First-principles data

When a surface O atom (bonded to 2 Hf, and to C of the adsorbate; 0.1 Å below the adsorbate-free surface's top heavy atom) beside reacted hexafluorobutadiene (split into C4F5 (on Hf and O) and F (on Hf)) on fluorinated m-HfO$_2$(001) with 7.6 bridging F/nm² (adsorbed at a surface density of 0.95 × 10¹⁴ per cm²) is calculated with r²SCAN+rVV10 (remark: one of several forms of this termination; the surface is metastable, as it has a lower form; other products may be lower), the minimum O–Hf bond length is 2.13 Å, the longest O–Hf bond is 2.14 Å and the length of the O-C bond to the adsorbed species is 1.38 Å.